Simulation summary

ordered CdS0.25Se0.5Te0.25 (I-42m) was studied in r²SCAN, where its E_f equals -0.7 eV/atom. Na2BaSiTe4 (I-42m) was studied in SCAN, where its E_f equals -1.0 eV/atom. GaNbO4 (Cmcm) was studied in r²SCAN+D3(BJ), where its E_f equals -2.4 eV/atom. Within BEEF-vdW, K3BAs2 (C2/c) is found to have an E_f of -0.4 eV/atom. TbSBr (Pmmn) was studied in r²SCAN+D3(BJ) (remark: not the ground state), where its E_f equals -2.5 eV/atom. SbAs3S2Se4 (Cm) was studied in r²SCAN+D3(BJ), where its E_f equals -0.2 eV/atom. Within TM, Mo2RhNi (Pmmm) is found to have an E_f of -0.1 eV/atom. Within GGA-PBEsol, MgTl2SiTe4 (I-42m) is found to have an E_f of -0.4 eV/atom. Within GGA-PBEsol, ordered Cs0.75Rb0.25Sr0.5Ca0.5As (Fmm2) is found to have an E_f of -0.8 eV/atom. YHfPt4Si2 (P-6m2) was studied in GGA-PBEsol, where its E_f equals -1.1 eV/atom. Within MACE-MPA-0 (machine-learned potential), MoGa (Cmcm) is found to have an E_f of 0.0 eV/atom. Zr2AuAl2 (P4/mbm) was studied in AM05 (remark: doubtful: it includes the strain energy of another functional's geometry), where its E_f equals -0.6 eV/atom.